Calculated properties

O vacancy with 2 N in place of 2 O beside it near the interface of amorphous SiO2 on β-Ga2O3(-201), 1.0 Å into β-Ga2O3 from interface 1 | HSE06 (remark: one site in one model; this method missed its lab check) | isotropic Ga-69 hyperfine coupling of the atom with the most spin (charge state -1): 716.7 MHz
V_N–H complex near the Si3N4/polar GaN interface, Ga-face GaN(0001)/Si3N4, interface no. 1, 3.9 Å on the GaN side | HSE06 (remark: one site in one model; this method missed its lab check) | isotropic Ga-69 hyperfine coupling of the atom with the most spin (charge state +1): 713.6 MHz
near-interface V_N–F defect in the Al2O3/Al0.25Ga0.75N(0001) stack, Ga-face Al0.25Ga0.75N(0001)/Al2O3, interface no. 1, 4.0 Å on the Al0.25Ga0.75N side | HSE06 (remark: one site in one model; this method missed its lab check) | isotropic Ga-69 hyperfine coupling of the atom with the most spin (charge state +1): 868.6 MHz
N vacancy decorated with 2 H atoms in the interfacial region of SiO2 on the polar faces of Al0.25Ga0.75N, cation-polar (0001) Al0.25Ga0.75N/SiO2 interface #1, site 1.3 Å into Al0.25Ga0.75N | HSE06 (remark: one site in one model; the passivant doesn't stay bonded at the defect; the defect moves or rebonds away from this site; its depth differs with its charge; this method missed its lab check) | isotropic Ga-69 hyperfine coupling of the atom with the most spin (charge state +2): 3138.2 MHz